{"compound": "K + Sc system (two neutral atoms in free space)", "system": "lowest electronic state found, classical scattering, repulsive part of the potential, Sc projectile on a stationary K target, lab-frame energy", "method": "scalar-relativistic r2SCAN", "remark": "not checked against measurements", "stopping cross section due to elastic nuclear collisions at 215 eV [eV Å²]": 384, "stopping cross section due to elastic nuclear collisions at 645 eV [eV Å²]": 641, "stopping cross section due to elastic nuclear collisions at 2150 eV [eV Å²]": 1020, "stopping cross section due to elastic nuclear collisions at 6449 eV [eV Å²]": 1370}
{"compound": "an isolated pair of neutral H and C atoms", "system": "lowest electronic state found, classical scattering by the repulsive part of the potential, C striking H at rest, by laboratory energy", "method": "scalar-relativistic r2SCAN", "remark": "not checked against measurements", "stopping cross section due to elastic nuclear collisions at 1292 eV [eV Å²]": 68.9, "stopping cross section due to elastic nuclear collisions at 3875 eV [eV Å²]": 70.8, "stopping cross section due to elastic nuclear collisions at 12916 eV [eV Å²]": 51.4}
{"compound": "Rh + Te system (two neutral atoms in free space)", "system": "lowest electronic state found, classical scattering, repulsive part of the potential, Te projectile on a stationary Rh target, lab-frame energy", "method": "scalar-relativistic r2SCAN", "remark": "not checked against measurements", "stopping cross section due to elastic nuclear collisions at 224 eV [eV Å²]": 589, "stopping cross section due to elastic nuclear collisions at 672 eV [eV Å²]": 1160, "stopping cross section due to elastic nuclear collisions at 2240 eV [eV Å²]": 2170, "stopping cross section due to elastic nuclear collisions at 6720 eV [eV Å²]": 3550}
{"compound": "Mn + Sr system (two neutral atoms in free space)", "system": "lowest electronic state found, classical scattering, repulsive part of the potential, Sr projectile on a stationary Mn target, lab-frame energy", "method": "scalar-relativistic r2SCAN", "remark": "not checked against measurements", "stopping cross section due to elastic nuclear collisions at 259 eV [eV Å²]": 466, "stopping cross section due to elastic nuclear collisions at 778 eV [eV Å²]": 881, "stopping cross section due to elastic nuclear collisions at 2595 eV [eV Å²]": 1620, "stopping cross section due to elastic nuclear collisions at 7785 eV [eV Å²]": 2450}
{"compound": "Sr + Zr system (two neutral atoms in free space)", "system": "lowest electronic state found, classical scattering, repulsive part of the potential, Zr projectile on a stationary Sr target, lab-frame energy", "method": "scalar-relativistic r2SCAN", "remark": "not checked against measurements", "stopping cross section due to elastic nuclear collisions at 204 eV [eV Å²]": 512, "stopping cross section due to elastic nuclear collisions at 612 eV [eV Å²]": 954, "stopping cross section due to elastic nuclear collisions at 2041 eV [eV Å²]": 1670, "stopping cross section due to elastic nuclear collisions at 6123 eV [eV Å²]": 2600}
{"compound": "Rb + Sb system (two neutral atoms in free space)", "system": "lowest electronic state found, classical scattering, repulsive part of the potential, Rb projectile on a stationary Sb target, lab-frame energy", "method": "scalar-relativistic r2SCAN", "remark": "not checked against measurements", "stopping cross section due to elastic nuclear collisions at 170 eV [eV Å²]": 452, "stopping cross section due to elastic nuclear collisions at 511 eV [eV Å²]": 827, "stopping cross section due to elastic nuclear collisions at 1702 eV [eV Å²]": 1510, "stopping cross section due to elastic nuclear collisions at 5106 eV [eV Å²]": 2380}
{"compound": "P + Ni system (two neutral atoms in free space)", "system": "lowest electronic state found, classical scattering, repulsive part of the potential, Ni projectile on a stationary P target, lab-frame energy", "method": "scalar-relativistic r2SCAN", "remark": "not checked against measurements", "stopping cross section due to elastic nuclear collisions at 289 eV [eV Å²]": 368, "stopping cross section due to elastic nuclear collisions at 868 eV [eV Å²]": 685, "stopping cross section due to elastic nuclear collisions at 2895 eV [eV Å²]": 1170, "stopping cross section due to elastic nuclear collisions at 8685 eV [eV Å²]": 1640}
{"compound": "N + Co system (two neutral atoms in free space)", "system": "lowest electronic state found, classical scattering, repulsive part of the potential, N projectile on a stationary Co target, lab-frame energy", "method": "scalar-relativistic r2SCAN", "remark": "not checked against measurements", "stopping cross section due to elastic nuclear collisions at 124 eV [eV Å²]": 70.4, "stopping cross section due to elastic nuclear collisions at 371 eV [eV Å²]": 126, "stopping cross section due to elastic nuclear collisions at 1238 eV [eV Å²]": 211, "stopping cross section due to elastic nuclear collisions at 3713 eV [eV Å²]": 267}